Calculated properties

Q: What does DFT (PBEsol) give for MgSc3Ir2 (P4/mmm)?
A: The electronic DOS in a window of about ±0.2 eV centered on the Fermi energy is 0.472 states/eV per atom, the G_Hill is 51.05 GPa, the modulus of elasticity (Hill average) is 127.3 GPa, the elastic stiffness c11 is 215.1 GPa, the elastic stiffness c12 is 33.93 GPa and the elastic stiffness c13 is 55.11 GPa.

Q: What does MS1 give for W2TiSi2C5 (#160) (+2% [0001] uniaxial strain)?
A: The electronic DOS in a window of about ±0.2 eV centered on the Fermi energy is 0.329 states/eV per atom.

Q: What does GFN1-xTB (tight binding) give for Si5C (#119) (at 5 gigapascals)?
A: The electronic DOS in a window of about ±0.2 eV centered on the Fermi energy is 0.071 states/eV per atom.

Q: What does GAM give for TiTaGaC (#164) (-3% (0001) biaxial strain)?
A: The electronic DOS in a window of about ±0.2 eV centered on the Fermi energy is 0.283 states/eV per atom, the strain energy is 32.27 meV/atom and the half-trace of the in-plane stress tensor (compression negative) is -13.08 GPa.

Q: What does r2SCAN+SOC give for monoclinic WP2?
A: The electronic DOS in a window of about ±0.2 eV centered on the Fermi energy is 0.266 states/eV per atom.

Q: What does DFT (PBEsol) give for IrPt2Al3 (#65) (cell parameters taken from IrCu2Al3)?
A: The electronic DOS in a window of about ±0.2 eV centered on the Fermi energy is 0.448 states/eV per atom, the free-carrier plasma energy averaged over all directions is 6.064 eV and the (ρλ)_avg over directions is 9.689 10⁻¹⁶ Ω m².

Task: estimate the rVV10 result for TaPtS3Se (#156).
Answer: electronic DOS in a window of about ±0.2 eV centered on the Fermi energy 0.383 states/eV per atom, G_Hill 28.19 GPa, modulus of elasticity (Hill average) 70.57 GPa, elastic stiffness c11 151.9 GPa, elastic stiffness c12 42.65 GPa and elastic stiffness c13 21.70 GPa

Task: estimate the r2SCAN+rVV10 result for NiV2Te4 (C2/m).
Answer: electronic DOS in a window of about ±0.2 eV centered on the Fermi energy 0.746 states/eV per atom

Q: What does DFT (PBEsol) give for TiHfSSe3 (#156) (at 1.5 gigapascals)?
A: The electronic DOS in a window of about ±0.2 eV centered on the Fermi energy is 0.182 states/eV per atom.

Task: estimate the SCAN+rVV10 result for rock-salt TiN (Fm-3m) (-2% biaxial strain in the (111) plane).
Answer: electronic DOS in a window of about ±0.2 eV centered on the Fermi energy 0.387 states/eV per atom, Fermi-surface average of vF 7.549 10⁵ m/s, strain energy 12.67 meV/atom and half-trace of the in-plane stress tensor (compression negative) -12.34 GPa

Q: What does r2SCAN meta-GGA give for rock-salt HfC (+1% [110] uniaxial strain)?
A: The electronic DOS in a window of about ±0.2 eV centered on the Fermi energy is 0.122 states/eV per atom, the free-carrier plasma energy averaged over all directions is 3.704 eV, the (ρλ)_avg over directions is 27.47 10⁻¹⁶ Ω m², the strain energy is 1.724 meV/atom and the applied uniaxial stress (σ > 0 for tension) is 4.479 GPa.

Task: estimate the r2SCAN meta-GGA result for Ir5CuAl4 (#123) (cell parameters taken from Ni5CuAl4).
Answer: electronic DOS in a window of about ±0.2 eV centered on the Fermi energy 0.208 states/eV per atom

Q: What does OFR2 give for LuZrTi2P2 (#107)?
A: The electronic DOS in a window of about ±0.2 eV centered on the Fermi energy is 0.704 states/eV per atom.

Q: What does rev-vdW-DF2 give for Fe7Al2 (#164) (at 6 gigapascals)?
A: The electronic DOS in a window of about ±0.2 eV centered on the Fermi energy is 0.882 states/eV per atom, the spin polarisation near the Fermi level is -19.16 % and the largest local spin magnetic moment μ_spin is 2.288 μ_B.

Task: estimate the DFT-LDA result for SiGe (#194).
Answer: electronic DOS in a window of about ±0.2 eV centered on the Fermi energy 0.339 states/eV per atom, Fermi-surface average of vF 11.74 10⁵ m/s and relative energy vs. the sphalerite-type polymorph 277.9 meV/atom

Task: estimate the r2SCAN meta-GGA result for ZnIn2 (#140) (cell parameters taken from AgIn2).
Answer: electronic DOS in a window of about ±0.2 eV centered on the Fermi energy 0.367 states/eV per atom, free-carrier plasma energy averaged over all directions 8.941 eV, basal-plane Drude plasma energy ħω_p 8.900 eV, ħω_p,c 9.022 eV, (ρλ)_avg over directions 8.634 10⁻¹⁶ Ω m² and bulk resistivity × MFP, basal plane 8.675 10⁻¹⁶ Ω m²

Task: estimate the LDA+SOC result for PdTe2 (P-3m1) (+2% uniaxial strain along [11-20]).
Answer: electronic DOS in a window of about ±0.2 eV centered on the Fermi energy 0.517 states/eV per atom and Fermi-surface average of vF 5.793 10⁵ m/s

Q: What does r2SCAN+SOC give for HfV2N (#129)?
A: The electronic DOS in a window of about ±0.2 eV centered on the Fermi energy is 0.825 states/eV per atom.

Task: estimate the rMS-RPBEl result for Nb4CuGaC2 (#187).
Answer: electronic DOS in a window of about ±0.2 eV centered on the Fermi energy 0.411 states/eV per atom

Task: estimate the TM result for Cr3Si-type Mo3Sn.
Answer: electronic DOS in a window of about ±0.2 eV centered on the Fermi energy 0.595 states/eV per atom

Task: estimate the HSE06 hybrid DFT result for D03 Cu3Al (+2% [001] uniaxial strain).
Answer: electronic DOS in a window of about ±0.2 eV centered on the Fermi energy 0.222 states/eV per atom and Fermi-surface average of vF 14.37 10⁵ m/s

Task: estimate the r2SCAN meta-GGA result for Zr3Mo3N4 (#155).
Answer: electronic DOS in a window of about ±0.2 eV centered on the Fermi energy 0.496 states/eV per atom

Q: What does v2-sregTM give for GeSn6C (#156) (+2.4% (0001) biaxial strain)?
A: The electronic DOS in a window of about ±0.2 eV centered on the Fermi energy is 0.326 states/eV per atom.

Task: estimate the LAK result for CGeSi6 (#160).
Answer: electronic DOS in a window of about ±0.2 eV centered on the Fermi energy 0.020 states/eV per atom

Q: What does r2SCAN meta-GGA give for Mg2YAg3 (#123)?
A: The electronic DOS in a window of about ±0.2 eV centered on the Fermi energy is 0.458 states/eV per atom, the free-carrier plasma energy averaged over all directions is 6.301 eV, the basal-plane Drude plasma energy ħω_p is 6.544 eV, the ħω_p,c is 5.784 eV, the (ρλ)_avg over directions is 11.11 10⁻¹⁶ Ω m² and the bulk resistivity × MFP, basal plane is 10.48 10⁻¹⁶ Ω m².

Q: What does DFT (PBEsol) give for Ti2Au2CuZnAl2 (#115)?
A: The electronic DOS in a window of about ±0.2 eV centered on the Fermi energy is 0.687 states/eV per atom.

Task: estimate the N12 result for Y2CdCu (P4/mmm).
Answer: electronic DOS in a window of about ±0.2 eV centered on the Fermi energy 0.843 states/eV per atom and Fermi-surface average of vF 2.835 10⁵ m/s

Q: What does BEEF-vdW give for Fe2CoGe (#123) (+0.5% (100) biaxial strain)?
A: The electronic DOS in a window of about ±0.2 eV centered on the Fermi energy is 0.871 states/eV per atom, the Fermi-surface average of vF is 2.075 10⁵ m/s, the spin polarisation near the Fermi level is -64.86 %, the largest local spin magnetic moment μ_spin is 2.389 μ_B, the strain energy is 0.155 meV/atom and the half-trace of the in-plane stress tensor (compression negative) is 0.433 GPa.

Task: estimate the vdW-DF3-opt1 result for HfZrMoAu (#99).
Answer: electronic DOS in a window of about ±0.2 eV centered on the Fermi energy 0.746 states/eV per atom and Fermi-surface average of vF 4.151 10⁵ m/s

Q: What does LDA (VWN) give for IrRhIn2 (#47)?
A: The electronic DOS in a window of about ±0.2 eV centered on the Fermi energy is 0.323 states/eV per atom and the Fermi-surface average of vF is 6.386 10⁵ m/s.

Task: estimate the HSE06 hybrid DFT result for Pt3CuAl2 (#123) (cell parameters taken from Rh3CuAl2).
Answer: electronic DOS in a window of about ±0.2 eV centered on the Fermi energy 0.257 states/eV per atom

Q: What does r2SCAN-L give for ScIn2Al (I-4m2)?
A: The electronic DOS in a window of about ±0.2 eV centered on the Fermi energy is 0.568 states/eV per atom and the Fermi-surface average of vF is 6.469 10⁵ m/s.